Simulation summary

Formula	Symmetry	System	Functional	Result
(001)-oriented Mo3NPd2 surface	P4132	10.2 Å thick	DFT-r2SCAN	near-Fermi-level density of states (DOS, window half-width ≈ 0.2 eV) 0.601 states/eV per atom
(10-11)-oriented Fe3Ge2 surface	R-3m	16.7 Å thick	MACE-MPA-0 (machine-learned potential)	surface formation energy 1.33 J/m²